Computed values

| compound | space group | system | functional | remark | result |
|---|---|---|---|---|---|
| ZrSiO4 | I41/amd | La on Zr's site next to a vacancy of O, charge +2, spin 1/2, about C1 symmetry, nucleus: O with 1 Si at 1.64 Å and 2 Zr at 2.13 to 2.28 Å, 2.7 Å from the atom with the most spin | PBEsol on HSE06 geometries | the defect's images may have set the spin's place | a$_{iso}$(¹⁷O) -4.09 MHz; ¹⁷O dipolar hyperfine coupling T (A∥ = a$_{iso}$ + 2T) -2.74 MHz; C$_Q$(¹⁷O) 2.91 MHz; atomic spin population (Voronoi partitioning) 0.016 electrons |
| Al2O3 on Si(001) | - | O vacancy (charge 0; 2.8 Å into the amorphous Al2O3 from the interface; nearest its centre are Al at 1.6 Å, Al at 1.7 Å and Al at 2.2 Å) in a stack | PBEsol on HSE06 geometries | atoms' shifts narrowly missed their lab check; one small model of the interface | initial-state O 1s core-electron binding energy shift (ΔCEBE) induced by the defect on one atom lying 3.3 Å from its centre, the 2nd of 3 classes at that radius from highest to lowest value 0.11 eV; defect-induced ΔE$_B$(O 1s) (initial state, one atom 3.3 Å from the defect center, highest of 3 distinct values there) 0.22 eV; initial-state O 1s BE shift due to the defect for the atom with the lower of 2 distinct values 3.5 Å from its center -0.08 eV; defect-induced O 1s core-level binding energy shift (initial-state approximation, single atom at 3.5 Å from the defect centre, higher-valued of 2 groups there) 0.05 eV; defect-induced initial-state Al 2p core-level shift for one atom 3.5 Å from the defect center 0.00 eV |
| rutile GeO$_2$ with 3.7 substitutions per nm² (2 F for one O) on its originally clean (110) facet | - | reaction O(surface) + F2(g) → 2 F(surface) + 1/2 O2(g), surface area of 1.07 nm² per cell | RPBE//r2SCAN+rVV10 | not checked against measurements; sensitive to the slab's thickness | mean ΔE$_{rxn}$ from zero up to this coverage -3.80 eV |
| vapor-phase ligand metathesis of Nb(CH$_3$)Cl$_4$ with Al(CH$_3$)$_3$ giving Nb(CH$_3$)$_2$Cl$_3$ and Al(CH$_3$)$_2$Cl | - | - | r2SCAN-D4//ωB97X-D3(BJ) | not checked against measurements | molar reaction enthalpy Δ$_r$H at T = 298 K -38.1 kJ mol⁻¹ |